We ran r2SCAN+rVV10 on single Au atom on free-standing ML 1H-MoS₂ with an in-plane S divacancy, both vacancies in the top face at adjacent sites (at the top of the penetration barrier) and found that its deformation energy of the sheet is 5.42 eV. When one Re atom on a perfect, vacancy-free 1H-WSe₂ ML sheet (freestanding) (at the top of the penetration barrier) is calculated with r2SCAN+rVV10, the deformation energy of the sheet is 3.05 eV. We ran r2SCAN+rVV10 on one Ru atom on free-standing pristine monolayer 1H-MoS₂, at 4% biaxial tension (at the top of the penetration barrier) and found that its deformation energy of the sheet is 5.19 eV. We ran r2SCAN+rVV10 on one Na adatom on freestanding perfect h-BN monolayer with the in-plane lattice expanded by 2% biaxially (at the top of the penetration barrier) and found that its deformation energy of the sheet is 11.33 eV.